the Y vacancy on Al/Y-terminated D019 Al3Y(10-10) (bulk-terminated, minimum-surface-energy termination) was studied in r2SCAN + transition-state theory with r2SCAN vibrations (remark: this method missed its lab check on pure metals' adatoms; a lower path may exist), where its log10 of the defect diffusivity along [001] in cm²/s at 300 °C equals -21.9, its log10 [δ_sD_s (cm³/s)] along [001], 100 °C, stoichiometric compound equals -50.2, its log10 [δ_sD_s (cm³/s)] along [001], 300 °C, stoichiometric compound equals -35.3 and its log10 [δ_sD_s (cm³/s)] along [001], 400 °C, stoichiometric compound equals -31.2.
Within PBEsol + transition-state theory with r2SCAN vibrations, the Pt vacancy on Pt-terminated I4/mmm Pt2Si(101) (ideal cut, lowest-energy termination) (remark: the same calculation in r2SCAN missed its lab check on pure metals' adatoms; this ideal face wouldn't be stable in equilibrium) is found to have a log10 of the defect diffusivity along [010] in cm²/s at 300 °C of -9.9.
A Ti vacancy in titanium monosilicide (Pnma) was studied in PBEsol + transition-state theory with r2SCAN vibrations (remark: the same calculation in r2SCAN missed its lab check on diffusion in compounds), where its log10 of the defect diffusion coefficient along the b axis in cm²/s at 300 °C equals -28.2.
Pt–vacancy pair on the Al sublattice in Pt2Al3 (P-3m1) was studied in r2SCAN + transition-state theory with r2SCAN vibrations (remark: this method missed its lab check on diffusion in compounds; its lowest form is 2 × Al vacancy plus Pt interstitial), where its log10 of the defect diffusivity in the basal plane in cm²/s at 300 °C equals -12.2.
the Si vacancy on Nb/Si-terminated C40 NbSi2(11-20) (ideal cut, lowest-energy termination) was studied in PBEsol + transition-state theory with r2SCAN vibrations (remark: the same calculation in r2SCAN missed its lab check on pure metals' adatoms; its lowest form is Si vacancy plus Si on Nb's site plus Nb on Si's site; a lower path may exist; this ideal face wouldn't be stable in equilibrium), where its lg D_defect (D in cm²/s, 300 °C, ⊥ [001]) equals -14.0, its log10 of the surface mass-transport diffusivity δD (cm³/s) at 100 °C across [001], stoichiometric crystal equals -46.1, its log10 of the surface mass-transport diffusivity δD (cm³/s) at 300 °C across [001], stoichiometric crystal equals -33.1 and its log10 of the surface mass-transport diffusivity δD (cm³/s) at 400 °C across [001], stoichiometric crystal equals -29.4.
Al_ad on Al-terminated OsAl(111) (CsCl type) (bulk-terminated, minimum-surface-energy termination) was studied in PBEsol + transition-state theory with r2SCAN vibrations (remark: the same calculation in r2SCAN missed its lab check on pure metals' adatoms; this ideal face wouldn't be stable in equilibrium), where its log10 of the single-defect diffusivity in cm² s⁻¹ at 300 °C equals -10.2.
Within r2SCAN + transition-state theory with r2SCAN vibrations, a Ti interstitial in pentatitanium trisilicide (P6_3/mcm) (remark: this method missed its lab check on diffusion in compounds; its lowest form is Ti on Si's site plus Si interstitial; uses lower magnetic states in which it wasn't relaxed) is found to have a log10 of the defect diffusion coefficient along the c axis in cm²/s at 300 °C of -7.2.
A Ti vacancy in titanium disilicide (Cmcm) was studied in PBEsol + transition-state theory with r2SCAN vibrations (remark: the same calculation in r2SCAN missed its lab check on diffusion in compounds; a lower path may exist), where its log10 of the defect diffusion coefficient along the a axis in cm²/s at 300 °C equals -34.3.
a single tantalum atom adsorbed on the silicon-terminated (211) face of Ta2Si in the CuAl2 structure (unreconstructed surface) was studied in r2SCAN + transition-state theory with r2SCAN vibrations (remark: this method missed its lab check on pure metals' adatoms; its lowest form is Ta on Si's site plus Si adatom; may include the magnetism of the slab's underside; another, rearranged cut of this plane is lower; this ideal face wouldn't be stable in equilibrium), where its lg D_defect (D in cm²/s, 300 °C, ⊥ [-111]) equals -22.4, its log10 of the surface mass-transport diffusivity δD (cm³/s) at 100 °C across [-111], stoichiometric crystal equals -56.9, its log10 of the surface mass-transport diffusivity δD (cm³/s) at 300 °C across [-111], stoichiometric crystal equals -40.3 and its log10 of the surface mass-transport diffusivity δD (cm³/s) at 400 °C across [-111], stoichiometric crystal equals -35.7.
Within RPBE + transition-state theory with r2SCAN vibrations, Mo–vacancy pair on the Si sublattice in trimolybdenum silicide (Pm-3n) (remark: the same calculation in r2SCAN missed its lab check on diffusion in compounds) is found to have a base-10 logarithm of the defect diffusivity in cm²/s at 300 °C of -31.8.
Within RPBE + transition-state theory with r2SCAN vibrations, an isolated Rh adatom on B20-type RhSi(111) with Si termination (bulk-terminated, minimum-surface-energy termination) (remark: the same calculation in r2SCAN missed its lab check on pure metals' adatoms; this ideal face wouldn't be stable in equilibrium) is found to have a log10 of the single-defect diffusivity in cm² s⁻¹ at 300 °C of -17.2.
A Pd vacancy in palladium silicide (P-62m) was studied in r2SCAN + transition-state theory with r2SCAN vibrations (remark: this method missed its lab check on diffusion in compounds; the vibrations may not be converged with the k-points; the crystal distorts easily, so it may depend on the cell; may be far off, as the crystal is nearly unstable; an unusually small prefactor, for which the harmonic approximation is untested), where its log10 of the defect diffusivity in the basal plane in cm²/s at 300 °C equals -13.1.
Ti on Al's site paired with one Al vacancy in Al3Ti (I4/mmm) (D022 structure) was studied in r2SCAN + transition-state theory with r2SCAN vibrations (remark: this method missed its lab check on diffusion in compounds; its lowest form is Ti vacancy plus 2 × Ti on Al's site; uses lower magnetic states in which it wasn't relaxed), where its log10 of the defect diffusion coefficient along the c axis in cm²/s at 300 °C equals -19.1.
Si vacancy in HfSi2 (Cmcm) was studied in PBEsol + transition-state theory with r2SCAN vibrations (remark: the same calculation in r2SCAN missed its lab check on diffusion in compounds), where its log10 of the defect diffusion coefficient along the a axis in cm²/s at 300 °C equals -12.7.
Within RPBE + transition-state theory with r2SCAN vibrations, the Al vacancy on Al/Nb-terminated D022 Al3Nb(112) (unreconstructed surface) (remark: the same calculation in r2SCAN missed its lab check on pure metals' adatoms; its lowest form is Nb vacancy plus Nb on Al's site) is found to have a lg D_defect (D in cm²/s, 300 °C, ⊥ [11-1]) of -12.5, a log10 of the surface mass-transport diffusivity δD (cm³/s) at 100 °C across [11-1], stoichiometric crystal of -43.6, a log10 of the surface mass-transport diffusivity δD (cm³/s) at 300 °C across [11-1], stoichiometric crystal of -31.5 and a log10 of the surface mass-transport diffusivity δD (cm³/s) at 400 °C across [11-1], stoichiometric crystal of -28.1.
the Al adatom on Al-terminated L10 TiAl(001) (bulk-terminated, minimum-surface-energy termination) was studied in PBEsol + transition-state theory with r2SCAN vibrations (remark: the same calculation in r2SCAN missed its lab check on pure metals' adatoms), where its log10 of the single-defect diffusivity in cm² s⁻¹ at 300 °C equals -9.6, its log10 surface mass diffusivity δD [cm³/s], stoichiometric crystal, 100 °C equals -29.8, its log10 surface mass diffusivity δD [cm³/s], stoichiometric crystal, 300 °C equals -22.7 and its log10 surface mass diffusivity δD [cm³/s], stoichiometric crystal, 400 °C equals -20.7.
Within r2SCAN + transition-state theory with r2SCAN vibrations, Al–vacancy pair on the Mo sublattice in Mo3Al (Pm-3n) (remark: this method missed its lab check on diffusion in compounds) is found to have a base-10 logarithm of the defect diffusivity in cm²/s at 300 °C of -30.0.
Within PBEsol + transition-state theory with r2SCAN vibrations, the Si adatom on the Si-terminated (0001) surface of R-3m CaSi2 (bulk-terminated, minimum-surface-energy termination) (remark: the same calculation in r2SCAN missed its lab check on pure metals' adatoms; this ideal face wouldn't be stable in equilibrium) is found to have a log10 of the single-defect diffusivity in cm² s⁻¹ at 300 °C of -9.6.
the Al adatom on the Al/Cu-terminated (20-1) surface of C2/m CuAl (surface atoms shifted to the lowest-energy configuration found at the cut's own periodicity, cell setting with β = 125°) was studied in RPBE + transition-state theory with r2SCAN vibrations (remark: the same calculation in r2SCAN missed its lab check on pure metals' adatoms; this form of the face wouldn't be stable in equilibrium), where its log10 of the defect diffusivity along [0-10] in cm²/s at 300 °C equals -6.5, its log10 [δ_sD_s (cm³/s)] along [0-10], 100 °C, stoichiometric compound equals -18.6, its log10 [δ_sD_s (cm³/s)] along [0-10], 300 °C, stoichiometric compound equals -15.6 and its log10 [δ_sD_s (cm³/s)] along [0-10], 400 °C, stoichiometric compound equals -14.7.
An Au interstitial in AuAl (P2_1/m) (lattice parameter β = 92 deg) was studied in r2SCAN + transition-state theory with r2SCAN vibrations (remark: this method missed its lab check on diffusion in compounds), where its log10 of the defect diffusion coefficient along the b axis in cm²/s at 300 °C equals -6.7.
Within PBEsol + transition-state theory with r2SCAN vibrations, an Al interstitial in Al3Ir (P6_3/mmc) (remark: the same calculation in r2SCAN missed its lab check on diffusion in compounds; may depend on the cell's size; may not be converged with the cell's size; the crystal distorts easily, so it may depend on the cell) is found to have a log10 of the defect diffusivity in the basal plane in cm²/s at 300 °C of -8.8.
a single nickel atom adsorbed on the Al/Ni-terminated (211) face of NiAl in the CsCl structure (unreconstructed surface) was studied in PBEsol + transition-state theory with r2SCAN vibrations (remark: the same calculation in r2SCAN missed its lab check on pure metals' adatoms; its lowest form is Ni on Al's site plus Al adatom), where its lg D_defect (D in cm²/s, 300 °C, ⊥ [01-1]) equals -9.8, its log10 of the surface mass-transport diffusivity δD (cm³/s) at 100 °C across [01-1], stoichiometric crystal equals -28.7, its log10 of the surface mass-transport diffusivity δD (cm³/s) at 300 °C across [01-1], stoichiometric crystal equals -22.1 and its log10 of the surface mass-transport diffusivity δD (cm³/s) at 400 °C across [01-1], stoichiometric crystal equals -20.3.
the Si vacancy defect on the CrB-type ScSi(001) surface terminated by both Sc and Si atoms (unreconstructed surface) was studied in r2SCAN + transition-state theory with r2SCAN vibrations (remark: this method missed its lab check on pure metals' adatoms; may include the magnetism of the slab's underside; uses lower magnetic states in which it wasn't relaxed), where its log10 of the defect diffusivity along [100] in cm²/s at 300 °C equals -14.3, its log10 [δ_sD_s (cm³/s)] along [100], 100 °C, stoichiometric compound equals -39.9, its log10 [δ_sD_s (cm³/s)] along [100], 300 °C, stoichiometric compound equals -29.4 and its log10 [δ_sD_s (cm³/s)] along [100], 400 °C, stoichiometric compound equals -26.5.
the Cu vacancy on fcc Cu(110) (ideal cut) was studied in r2SCAN + transition-state theory with r2SCAN vibrations (remark: this method missed its lab check on pure metals' adatoms), where its lg D_defect (D in cm²/s, 300 °C, ⊥ [-110]) equals -9.1, its log10 of the mass-transport surface diffusion coefficient multiplied by layer thickness (δD, cm³/s) at 100 °C, ⊥ [-110] equals -25.6, its log10 of the mass-transport surface diffusion coefficient multiplied by layer thickness (δD, cm³/s) at 300 °C, ⊥ [-110] equals -19.7 and its log10 of the mass-transport surface diffusion coefficient multiplied by layer thickness (δD, cm³/s) at 400 °C, ⊥ [-110] equals -18.1.